Compound & System & Theory & Remark & Energy relative to the polar form [meV per 4-atom cell] \\
\hline
SnS-type PbGeSSe monolayer with Ge and S on top and Pb and Se on the bottom & in a form that is relaxed from a start with the two planes slid opposite ways, and the metals close together between the chalcogens, on the polar form's lattice & LDA & not checked against measurements & 205.97 \\